{"formula": "film of HfO2 (10-1) (P21/c) on Te2O5 (001) (P21)", "xc": "r2SCAN+rVV10 with HSE06 band edges", "ΔE_v (film relative to the substrate) [eV]": 0.0326, "ΔE_c (film relative to the substrate) [eV]": 2.36}
{"formula": "NbAu2 (10-10) (P6/mmm) on top of AlGaN2 (010) (Pmc21) [wurtzite (10-10)], fit 2", "xc": "r2SCAN+rVV10", "shortest interatomic distance across the interface [angstrom]": 1.99, "interface dipole [eV]": 0.312}
{"formula": "NaBr (100) (Fm-3m) on top of PrOCl (001) (P4/nmm)", "xc": "r2SCAN+rVV10", "work of separation [J m⁻²]": 0.491, "shortest interatomic distance across the interface [angstrom]": 2.68, "interface dipole [eV]": -0.653}
{"formula": "InAs (110) (F-43m) on top of InGaSb2 (100) (P-4m2) [zincblende (110)]", "xc": "r2SCAN+rVV10", "work of separation [J m⁻²]": 1.27, "shortest interatomic distance across the interface [angstrom]": 2.48, "interface dipole [eV]": 0.0267}
{"formula": "CdF2 (110) (Fm-3m) contacted by NiB (111) (Cmcm)", "xc": "r2SCAN+rVV10 with HSE06 band edges", "remark": "this method failed a lab check: a barrier's change between two metals on one substrate", "n-type Schottky barrier [eV]": 0.786, "p-type Schottky barrier [eV]": 4.44}
{"formula": "film of CaS (100) (Fm-3m) on BaO (100) (Fm-3m), fit 2", "xc": "r2SCAN+rVV10 with HSE06 band edges", "ΔE_v (film relative to the substrate) [eV]": -0.0648, "ΔE_c (film relative to the substrate) [eV]": 0.104}
{"formula": "Pm-3m ScAl3(111) on P213 PdGa(100), fit 2", "xc": "r2SCAN+rVV10", "work of separation [J m⁻²]": 2.40, "shortest interatomic distance across the interface [angstrom]": 2.44, "contact potential difference Φ(film) − Φ(substrate) [eV]": -0.170}
{"formula": "Bi2 C6 Ta7", "sg": "P-3m1", "xc": "r²SCAN", "first-stage gravimetric Cu uptake capacity [%]": 21.7}
{"formula": "film of PbTe (100) (Fm-3m) on Lu2O3 (100) (Ia-3)", "xc": "r2SCAN+rVV10 with HSE06 band edges", "ΔE_v (film relative to the substrate) [eV]": 2.82, "ΔE_c (film relative to the substrate) [eV]": -2.51}
{"formula": "Cu1 Hf6 Sn2", "sg": "P-62m", "xc": "r2SCAN+rVV10", "net spin moment [μB per atom]": 0.00}
{"formula": "SnS2 (0001) (P-3m1) on top of Bi2Se3 (0001) (R-3m), fit 2", "xc": "r2SCAN+rVV10", "work of separation [J m⁻²]": 0.223, "shortest interatomic distance across the interface [angstrom]": 3.40, "interface dipole [eV]": 0.0179}
{"formula": "ZrReSi", "sg": "P-62m", "case": "dilute Ni solute", "xc": "r²SCAN", "ΔH_sol(Ni on Si site) [eV]": 0.94, "E_sol(Ni_Si) at the solubility limit [eV]": 1.64, "misfit volume of substitutional nickel on the silicon sublattice [Å³]": -0.2}
{"formula": "film of WS2 (0001) (P63/mmc) on B6As (01-12) (R-3m)", "xc": "r2SCAN+rVV10 with HSE06 band edges", "ΔE_v (film relative to the substrate) [eV]": 1.80, "ΔE_c (film relative to the substrate) [eV]": -0.0857}
{"formula": "TiAl (110) (P4/mmm) on top of InSe (0001) (P-6m2)", "xc": "r2SCAN+rVV10", "shortest interatomic distance across the interface [angstrom]": 2.53, "interface dipole [eV]": -0.879}
{"formula": "LiPb (11-20) (R-3m) on top of LiF (100) (Fm-3m), fit 2", "xc": "r2SCAN+rVV10", "remark": "this method failed a lab check: work of separation", "work of separation [J m⁻²]": 0.274}
{"formula": "I41/amd Mo2N(001) on P42/mnm TiO2(100)", "xc": "r2SCAN+rVV10", "shortest interatomic distance across the interface [angstrom]": 2.02, "interface dipole [eV]": -1.71}